DFT results

r2SCAN+rVV10 on rev-vdW-DF2 geometries run on bare monoclinic HfO2(-111), ordered monolayer of the phosphonic acid C11H23O3P (R-PO(OH)2 → RPO3H* + H*, R = undec-10-enyl, H* on a surface anion) (remark: not checked against measurements; a small difference, which magnifies errors; at one density or more, a proton has passed between the heads, so the equation gives their average form; at one density or more, protons moved, so the layer isn't quite the equation's product) finished: incremental reaction energy per added molecule (2.29 → 4.58 nm⁻², negative if exothermic) = -2.5 eV
RPBE//r2SCAN+rVV10 run on bare Cu(111), inhibitor layer of acetic acid (bound by AcOH → C2H3O2* + ½ H2), 1.48 nm² cell (remark: r2SCAN+rVV10 missed its lab check on layers' densities and losses) finished: coverage-dependent reaction energy per added molecule (4.7 to 5.4 molecules per nm²) = 0.40 eV, coverage-dependent reaction energy per added molecule (5.4 to 6.1 molecules per nm²) = 0.88 eV, coverage-dependent reaction energy per added molecule (6.1 to 6.7 molecules per nm²) = 1.53 eV, coverage-dependent reaction energy per added molecule (6.7 to 7.4 molecules per nm²) = 3.02 eV